Calculated properties

θ-aluminum oxide [C2/m, #12], defect pair of Hf replacing Al and F replacing O, charge -1, spin 1/2, on the O site with 3 Al at a mean 1.83 Å and the Al site with 6 O at a mean 1.93 Å, about C1 symmetry, nucleus: O with 3 Al at 1.76 to 1.81 Å, 3.26 Å from the atom with the most spin
functional: DD-PBE0 on HSE06 geometries
isotropic ¹⁷O hyperfine constant A_iso: -44.7 MHz
axial component of the ¹⁷O hyperfine tensor, (A∥ − A_iso)/2: -6.73 MHz
¹⁷O NQCC: 3.57 MHz
spin-up minus spin-down electron count in the atom's Voronoi cell: 0.046 electrons

baddeleyite-type hafnia, defect pair of Zr replacing Hf and In replacing Hf, charge 0, spin 1/2, about C1 symmetry, nucleus: O with 2 Hf at 2.03 to 2.08 Å and 1 In at 2.09 Å, 2.72 Å from the atom with the most spin
functional: PBEsol on HSE06 geometries
isotropic ¹⁷O hyperfine constant A_iso: -4.82 MHz
axial component of the ¹⁷O hyperfine tensor, (A∥ − A_iso)/2: -5.63 MHz
¹⁷O NQCC: -2.43 MHz
spin-up minus spin-down electron count in the atom's Voronoi cell: 0.034 electrons